DFT results

MnTiNbAu [P4mm] | PET-OMat-S (machine-learned potential) | incompressibility: 135 GPa
tetragonal ordered ZrGe0.5Sn0.5O4 [I-4, No. 82] | DFT-PBEsol | total (electronic + ionic) dielectric constant: 31.6
tetragonal Sr3AlIn2 [P4/mmm, No. 123] | DFT-HSE06 (remark: doubtful) | DOS near EF (about ±0.2 eV): 0.464 states/eV per atom
orthorhombic SrZrO3 [Imma, No. 74] | DFT-HSE06 | unit-cell parameter a: 5.820 Å | unit cell dimension b: 8.175 Å | lattice constant c: 5.831 Å | calculated density: 5.431 g cm⁻³ | mean nearest-neighbour distance: 2.175 Å [observed: SrZrO3 (Pnma): density = 5.52 g/cm³ (theoretical (X-ray) density, alternative report)]